DFT results

[r2SCAN] Au1 Na2 P1 in Cmcm: minimum Au–P interatomic distance = 2.40 Å, minimum Na–P interatomic distance = 2.93 Å
[r2SCAN] La2 Mg3 Sn4 in Cmce: minimum Mg–Sn interatomic distance = 2.83 Å, minimum La–Sn interatomic distance = 3.42 Å
[r2SCAN] Ba3Pt8Ga in R3m: minimum Pt–Ga interatomic distance = 2.61 Å, Pt–Pt nearest-neighbor distance = 2.72 Å, minimum Ba–Pt interatomic distance = 3.12 Å
[r2SCAN+U+rVV10] Br6 Cr1 In1 Rb2 in Fm-3m: minimum Cr–Br interatomic distance = 2.56 Å, minimum In–Br interatomic distance = 2.90 Å, minimum Rb–Br interatomic distance = 3.86 Å
[r2SCAN] Sc12NiIn3 in P4/mmm: minimum Sc–Ni interatomic distance = 2.95 Å, Sc–Sc nearest-neighbor distance = 2.95 Å, minimum Sc–In interatomic distance = 3.19 Å
[r2SCAN+rVV10] Cs1 I6 La1 Mg1 in P312: minimum Mg–I interatomic distance = 2.94 Å, minimum La–I interatomic distance = 3.17 Å, minimum Cs–I interatomic distance = 3.76 Å
[r2SCAN] B1 O5 Sr3 in I4/mcm: minimum B–O interatomic distance = 1.48 Å, minimum Sr–O interatomic distance = 2.49 Å
[r2SCAN] Ga1 La1 Pt2 in Pnma: minimum Pt–Ga interatomic distance = 2.58 Å, minimum La–Pt interatomic distance = 3.07 Å
[r2SCAN+rVV10] Ga1 I4 Li1 Tl2 in P2/m: minimum Li–I interatomic distance = 3.09 Å, minimum Ga–I interatomic distance = 3.22 Å, minimum Tl–I interatomic distance = 3.41 Å
[r2SCAN] Mn2 Si6 V1 in C222: minimum Mn–Si interatomic distance = 2.45 Å, minimum V–Si interatomic distance = 2.48 Å
[r2SCAN+U] Ba2 Ce1 O5 Y1 in Cmc2_1: minimum Y–O interatomic distance = 2.22 Å, minimum Ce–O interatomic distance = 2.23 Å, minimum Ba–O interatomic distance = 2.54 Å
[r2SCAN] Fe1 Ga1 Mn1 in I4mm: minimum Fe–Ga interatomic distance = 2.55 Å, minimum Mn–Fe interatomic distance = 2.58 Å
[r2SCAN] Sr2MgIn3 in Cm: minimum Mg–In interatomic distance = 2.93 Å, In–In nearest-neighbor distance = 2.96 Å, minimum Sr–In interatomic distance = 3.45 Å
[r2SCAN] Nb1 Ni2 Rh1 in Pmmn: minimum Ni–Rh interatomic distance = 2.57 Å, minimum Nb–Ni interatomic distance = 2.63 Å
[r2SCAN] Ag1 Cu1 Hf4 in P4/mmm: minimum Hf–Cu interatomic distance = 2.84 Å, minimum Hf–Ag interatomic distance = 3.00 Å
[r2SCAN] Ge1 Lu2 O5 in Pnma: minimum Ge–O interatomic distance = 1.74 Å, minimum Lu–O interatomic distance = 2.24 Å